When the (10-10) facet of yttrium gold aluminum silicide (Y3AuAl3Si2) in P-62m, No. 189 (12.0-Å-thick slab) is calculated with mBEEF, the density of states within about 0.2 eV of the Fermi energy is 0.394 states/eV per atom.

We ran r2SCAN meta-GGA on a neutral vacancy on the lanthanum sublattice (next to 10 Mg and 3 Pt) in Mg-La-Pt-Cu compound Mg4La2PtCu in Amm2, No. 38 (32 atoms per supercell, pure elements as reference) and found that its ΔEf is 2.56 eV.